DFT results

When SbO2 in Fm-3m is calculated with DFT-PBEsol, the elastic stiffness c44 is 36.72 GPa, the Voigt-Reuss-Hill Poisson ratio ν_VRH is 0.349, the aggregate compressional wave velocity VP is 5.990 km/s, the speed of sound (shear waves, polycrystal) is 2.887 km/s and the θD from elastic constants is 422.4 K. We ran SevenNet-l3i5+D3(BJ) (machine-learned potential) on CdI2-type SnSe2 and found that its elastic stiffness c44 is 10.18 GPa and its Voigt-Reuss-Hill Poisson ratio ν_VRH is 0.283. We ran EAM (force field) on Fe5Pd4Pt in P4/mmm, tetragonal and found that its elastic stiffness c44 is 86.41 GPa, its Voigt-Reuss-Hill Poisson ratio ν_VRH is 0.360, its aggregate compressional wave velocity VP is 4.758 km/s, its speed of sound (shear waves, polycrystal) is 2.228 km/s and its θD from elastic constants is 315.6 K. When MnFeNi6 in P4/mmm, tetragonal is calculated with SevenNet-0 (machine-learned potential), the elastic stiffness c44 is 73.45 GPa.